Calculated properties

DFT (r2SCAN) gives FePdCo2 (space group I4/mmm) a magnetic moment per atom of 1.74 μB/atom. DFT (r2SCAN) predicts that Pb2STe (space group Pmm2) has a lattice parameter along the a axis of 4.412 Å, a unit cell dimension b of 6.283 Å, a unit cell dimension c of 4.608 Å, a theoretical density of 7.463 g/cm3, a mean nearest-neighbour distance of 2.981 Å and a shortest S nearest-neighbour distance of 2.837 Å. DFT (r2SCAN) gives In2GaAlP4 (space group Cm) (biaxial ε_∥ = -1%, (001) plane) a lowest q = 0 optical phonon frequency ν_opt (minus sign if imaginary) of 58.57 cm⁻¹, an ε_∞ (isotropic average) of 8.918 and a directionally averaged long-wavelength refractive index of 2.986. DFT (LDA) gives WTeO6 (space group Fm-3m) (remark: doubtful: it includes the strain energy of another functional's geometry) an energy relative to the P4mm phase of -11.28 meV per atom. r²SCAN+rVV10 predicts that Al2SeS (space group P-6m2) (biaxial ε_∥ = -2.25%, (0001) plane) has a strain energy E_s of 10.58 meV per atom and an average in-plane normal stress (+ tensile, − compressive) of -3.293 GPa. DFT-PBE gives PbSi4CGe4 (space group R3m) a density of states within about 0.2 eV of the Fermi energy of 0.236 states/eV per atom. DFT (r2SCAN) gives CdTe5 (space group Pmna) a density of states within about 0.4 eV of the Fermi energy of 0.481 states/eV per atom. DFT-PBEsol gives Zr3W2Si3 (space group P63/mcm) a formation energy from the elements of -0.71 eV atom⁻¹.